Simulation summary

Compound	Space group	Case	Theory	Remark	Result	lab value
Sc5Ru3	P63/mcm	(10-11) surface	DFT (r2SCAN)	-	electron work function 3.4 eV	-
calcite-type GaBO3	R-3c	(01-18) surface	DFT (r2SCAN)	-	E$_{surf}$ 1.1 J m⁻²	-
BaSr$_2$Y$_2$Cu$_2$PtO$_{10}$	Cm	start: r²SCAN	spin-polarised G0W0 from r2SCAN	-	G0W0 quasiparticle energy of the lowest unoccupied d level measured from E$_C$ (r2SCAN start) 0.00 eV	-
NiAsS	P213	(100) surface, slab: large	RPBE	-	adsorption energy of atomic hydrogen at the GGA-RPBE level 0.196 eV; CO adsorption energy using the revised PBE functional of Hammer, Hansen and Nørskov -0.35 eV; H adsorption energy minus CO adsorption energy (RPBE) 0.54 eV	-
CuPt$_5$S$_8$	F$\bar{4}$3m	-	DFT (r2SCAN)	-	E$_{form}$ -0.4 eV per atom	-
scandium monobromide	R$\bar{3}$m	-	DFT (r2SCAN)	-	calculated E$_g$ 0.0 eV	-
(10$\bar{1}$1)-oriented SrAgP surface	P6$_3$/mmc	-	DFT (r2SCAN)	-	E$_{surf}$ 0.8 J m⁻²	-
calcium indium oxide	Fd$\bar{3}$m	-	G0W0 from r2SCAN (with r2SCAN's spin-orbit coupling added)	-	calculated E$_g$^dir (G0W0+SOC) 4.10 eV; calculated E$_g$,dir − E$_g$ (G0W0+SOC) 0.00 eV	-
Sr3WO6	P21/c	(001) surface	DFT (r2SCAN)	from the mean of two faces 0.9 eV apart; about 1.1 eV more on a face of like energy	electron affinity χ from a semilocal functional 1.66 eV; E$_{vac}$ − E$_{VBM}$ (semilocal DFT) 5.17 eV	-
berdesinskiite (TiV$_2$O$_5$)	-	-	r2SCAN+U	-	shear modulus μ 94 GPa; Young's modulus (Y) 245 GPa	-
CuSbS	Pnma	-	r2SCAN+rVV10	-	E$_{form}$ -0.2 eV per atom	-
Zn$_3$MoN$_4$	Pmn2$_1$	-	r2SCAN+rVV10	-	net magnetic moment μ 0.0 μB per atom	-
Ne63Br	Fm-3m	-	rev-vdW-DF2	the magnetic order is undecided	maximum on-site magnetic moment 0.88 Bohr magnetons; net magnetization 0.01 T; Fermi-level spin polarization magnitude 100 %	-
(20$\bar{1}$)-oriented GeSi$_2$Se$_6$ surface	C2/c	-	the study of adsorption in HSE06+D4 (starting from r2SCAN+rVV10's structures)	-	HSE06-D4 adsorption energy of CO -0.31 eV	-
LiMg$_2$Zn	Fm$\bar{3}$m	-	DFT (r2SCAN)	-	E$_{form}$ -0.1 eV per atom	-
(310)-oriented Pd$_4$CuGa surface	C2/m	-	DFT (r2SCAN)	-	r2SCAN-calculated hydrogen adsorption energy ΔE_H -0.54 eV; energy of adsorption of CO (r²SCAN meta-GGA) -1.76 eV; ΔE(H*) − ΔE(CO*) computed with r2SCAN 1.22 eV	-
Zn$_2$VO$_4$	Imma	ion: Cu, by: interstitial, directions: 1	a learned potential (on structures that it relaxed and DFT didn't)	-	MLFF-predicted migration energy E$_m$ of Cu_i along the easiest route 0.54 eV	-
rock-salt erbium monobismuthide	-	-	revTPSS	4f levels left out	calculated E$_g$ 0.0 eV	-
(01$\bar{1}$5)-oriented Zr$_5$Ga$_2$C$_3$ surface	R$\bar{3}$m	-	DFT (r2SCAN)	-	E$_{surf}$ 2.0 J m⁻²	-
Sr2ZnAl	R3m	(0001) surface	DFT (r2SCAN)	-	E$_{surf}$ 0.3 J m⁻²	-
rock-salt cadmium monosulfide	Fm$\bar{3}$m	-	DFT (r2SCAN)	-	density 5.92 g/cm³; energy relative to competing phases 84 meV/atom; cohesive energy of the solid 2.73 eV per atom	CdS (P63mc): cohesive energy = 2.84 eV per atom (heats of formation); CdS (hexagonal, P63mc): density = 4.82 g/cm³ (298 K)
ordered Ba$_{0.5}$Ca$_{0.5}$O$_2$	P$\bar{1}$	-	DFT (r2SCAN)	-	atomic volume 15 Å^3/atom	-
EuRh$_3$B	Pm$\bar{3}$m	-	r2SCAN+rVV10	-	net magnetic moment μ 1.1 μB per atom	-
LaAuTe2	Pbcm	-	r2SCAN+rVV10	-	atomic volume 29 Å^3/atom	-